Calculations on Fe2Ni2Tl [R-3m] with HSE06 yield an electronic density of states near the Fermi level (within about 0.2 eV) of 0.484 states/eV per atom, a spin polarization near EF of -51.79 % and a maximum spin magnetic moment on a single atom of 3.337 μ_B.
Calculations on CaN2Ta [No. 166] with PET-OMat-S (machine-learned potential) (remark: without LO-TO splitting) yield a top zone-centre optical mode of 596 1/cm.
With PET-MAD-S 1.6 (machine-learned potential), we obtain for CTeZr2 [No. 194] (remark: without LO-TO splitting) a top zone-centre optical mode of 510 1/cm.
With LDA, we obtain for Al2CoLaZn [No. 123] a formation enthalpy of -0.43 eV per atom.
With PBEsol, we obtain for Hf4CO [P2/m] a bulk modulus B0 of 171 GPa.
Calculations on ordered CdS0.75Se0.25 [No. 25] with Stillinger-Weber (force field) (remark: without LO-TO splitting) yield a top zone-centre optical mode of 375 1/cm.
With HSE06, we obtain for RbPbIrH6 [P3m1] a calculated min. direct gap of 3.135 eV.
With r2SCAN, we obtain for NbSi4Ti [No. 22] a formation enthalpy of -0.54 eV per atom.